DFT results

crystal	system	theory	remark	base-10 logarithm of the limiting high-pressure rate constant k∞ in cm³ molecule⁻¹ s⁻¹ at 100 °C	base-10 logarithm of the limiting high-pressure rate constant k∞ in cm³ molecule⁻¹ s⁻¹ at 200 °C	base-10 logarithm of the limiting high-pressure rate constant k∞ in cm³ molecule⁻¹ s⁻¹ at 300 °C	base-10 logarithm of the limiting high-pressure rate constant k∞ in cm³ molecule⁻¹ s⁻¹ at 400 °C
gas-phase reaction MoOCl4 + HOSiH2OSiH2OH → Mo(OSiH2OSiH2OH)(OH)Cl4	second reactant: a molecular model of a pair of neighbouring silanols; surface modeled: silica	transition-state theory with Eckart tunneling on PBE0-D3(BJ)//ωB97X-D3(BJ) (ωB97X-V for some structures)	not checked against measurements; a proton relay through the neighboring OH wasn't searched, and can be far lower	-27.1	-24.8	-23.3	-22.2
the gas-phase silylation Mo(CH2CHCH2)Cp(CO)2 + Si2H6 → Mo(SiH3)Cp(CO)2 + SiH3CH2CHCH2	-	transition-state theory with Eckart tunneling on PBE0-D3(BJ)//ωB97X-D3(BJ)	not checked against measurements	-40.9	-35.5	-32.0	-29.5
the gas-phase ligand exchange NbCl5 + Si2H6 → NbHCl4 + SiH3SiH2Cl	-	transition-state theory with Eckart tunneling on CCSD(T)//ωB97X-D3(BJ)	not checked against measurements; its basis overbinds saddles with such heavy atoms, so the barrier is probably too low	-24.6	-22.4	-21.0	-19.9
gas-phase reaction TiI₄ + HCl → TiClI₃ + HI	-	transition-state theory with Eckart tunneling on PBE0-D3(BJ)//ωB97X-D3(BJ)	the same calculation in ωB97M-V missed its lab check on rates	-18.2	-16.9	-15.9	-15.2
gas-phase reaction Al(CH3)3 + Si(OH)(NH2)3 → Al(OSi(NH2)3)(CH3)2 + CH4	second reactant: a molecular model of a silanol on nitride; surface modeled: silicon nitride	transition-state theory with Eckart tunneling on ωB97M-V//ωB97X-D3(BJ)	not checked against measurements; overstated, as the saddle lies below the reactants	-11.5	-12.3	-12.8	-13.2
gas-phase reaction Hf(N(CH3)2)4 + cyclo[NHSiH2NHSiH2] → Hf(NHSiH2NHSiH2N(CH3)2)(N(CH3)2)3	second reactant: a molecular model of a silazane ring of two Si; surface modeled: silicon nitride	transition-state theory with Eckart tunneling on r2SCAN-D4//ωB97X-D3(BJ)	not checked against measurements; a structure keeps a stray imaginary mode; overstated, as the saddle lies below the reactants	-9.6	-10.1	-11.1	-11.9
SiH₂I₂ + AlCl₃ → SiHClI₂ + AlHCl₂ (gas-phase ligand exchange)	-	transition-state theory with Eckart tunneling on PBE0-D3(BJ)//ωB97X-D3(BJ)	not checked against measurements	-22.6	-21.1	-20.1	-19.4
the gas-phase reaction HfCpCl3 + SiH(OSiH3)3 → HfHCl3 + Si(OSiH3)3(cyclo[CHCHCHCHCH])	second reactant: a molecular model of a hydride; surface modeled: silica	transition-state theory with Eckart tunneling on ωB97M-V//ωB97X-D3(BJ)	not checked against measurements; another of the model's groups binds in the highest saddle, which may lie too low	-36.4	-32.3	-29.6	-27.6
gas-phase reaction BCl₃ + HN(CH₃)₂ → BCl₂N(CH₃)₂ + HCl	-	transition-state theory with Eckart tunneling on PBE0-D3(BJ)//ωB97X-D3(BJ)	the same calculation in ωB97M-V missed its lab check on rates; overstated, as the saddle lies below the reactants	-12.9	-13.2	-13.4	-13.5
gas-phase reaction Si(OCH3)3(CH2CH2CH3) + cyclo[CH2SiH2CH2SiH2] → Si(OCH3)2(CH2CH2CH3)(CH2SiH2CH2SiH2OCH3)	second reactant: a molecular model of a carbosilane ring of two Si; surface modeled: a low-k organosilicate	transition-state theory with Eckart tunneling on r2SCAN-D4//ωB97X-D3(BJ)	not checked against measurements	-38.1	-33.6	-30.6	-28.5
gas-phase protolysis RuCp2 + HI → RuCpI + CpH	-	transition-state theory with Eckart tunneling on PW6B95-D3(BJ)//ωB97X-D3(BJ)	the same calculation in ωB97M-V missed its lab check on rates	-29.7	-25.8	-23.5	-21.9
gas-phase reaction Hf(N(CH3)2)3Cp + HOSiH2OSiH2OH → Hf(OSiH2OSiH2OH)(N(CH3)2)3 + CpH	second reactant: a molecular model of a pair of neighbouring silanols; surface modeled: silica	transition-state theory with Eckart tunneling on PW6B95-D3(BJ)//ωB97X-D3(BJ)	not checked against measurements; a proton relay through the neighboring OH wasn't searched, and can be far lower; another of the model's groups binds in the highest saddle, which may lie too low	-19.8	-19.3	-18.9	-18.6
the gas-phase ligand exchange Ga(CH3)3 + SiH2Cl2 → Ga(CH3)2Cl + SiH2ClCH3	-	transition-state theory with Eckart tunneling on PBE0-D3(BJ)//ωB97X-D3(BJ)	not checked against measurements	-27.4	-24.8	-23.0	-21.8
the gas-phase reaction SiCl(CH3)3 + C6H5OH → Si(CH3)3(OC6H5) + HCl	second reactant: a molecular model of a phenolic hydroxyl; surface modeled: an oxidised carbon mask, or a resist	transition-state theory with Eckart tunneling on ωB97M-V//ωB97X-D3(BJ)	not checked against measurements	-30.6	-27.5	-25.4	-24.0
gas-phase reaction TaCl₅ + HCOOH → Ta(HCOO)Cl₄ + HCl	-	transition-state theory with Eckart tunneling on PW6B95-D3(BJ)//ωB97X-D3(BJ)	the same calculation in ωB97M-V missed its lab check on rates	-13.9	-13.7	-13.6	-13.5
gas-phase reaction MoOCl4 + cyclo[CH2SiH2CH2SiH2] → MoO(CH2SiH2CH2SiH2Cl)Cl3	second reactant: a molecular model of a carbosilane ring of two Si; surface modeled: a low-k organosilicate	transition-state theory with Eckart tunneling on r2SCAN-D4//ωB97X-D3(BJ) (ωB97X-V for some structures)	not checked against measurements	-31.0	-27.6	-25.4	-23.8